| Formula | Symmetry | Case | Theory | Result |
|---|---|---|---|---|
| ZrTiCa₂O₆ | No. 123 | at 8 GPa | HSE06 hybrid DFT | calculated min. direct gap 4.134 eV |
| Pb₃SeTe₂ | No. 164 | - | PET-OMAD-S (machine-learned potential) | formation enthalpy -0.42 eV per atom |